Q: What does HSE06 give for a nickel-on-iron substitution in triiron tetraselenide (Fe₃Se₄) [R-3, #148] (site fraction 1/12)?
A: The total spin moment per cell is 28 Bohr magnetons and the maximum local spin moment is 2.931 Bohr magnetons.

Task: estimate the PBEsol result for Lu substituting for Ba (site 2 of 2) in Ba4NiSbO8 [P2/m] (1 in 8) (remark: doubtful: it relaxed to a cell whose proportions differ from the given one's by over 8%).
Answer: total spin moment per cell 3 Bohr magnetons and maximum local spin moment 1.141 Bohr magnetons

Q: What does r2SCAN+D3(BJ)-ATM give for a bismuth-on-tellurium substitution in MoWS₃Te [R3m, #160] (site fraction 1/4) (remark: doubtful: the moment doesn't fit the electron count, so bands are partly filled on this k-mesh)?
A: The total spin moment per cell is 0.619 Bohr magnetons and the maximum local spin moment is 0.100 Bohr magnetons.

Q: What does r2SCAN+D3(BJ) give for a neutral Rb vacancy in RbK2Bi [Fm-3m] (32-atom cell)?
A: The total spin moment per cell is 1 Bohr magnetons and the maximum local spin moment is 0.134 Bohr magnetons.